Simulation summary

As measured, BaCrO4 (Pnma) has a refractive index of 1.96 (hashemite, at 589 nm, orthorhombic). BaCrO4 (Pnma) was studied in PBEsol, where its onset of strong absorption (10 per μm) equals 2.922 eV, its reflectance at 589 nm equals 18.26 %, its refractive index at 589 nm equals 2.493, its extinction coefficient at 589 nm equals 0.000 and its refractive index at 193 nm equals 2.195.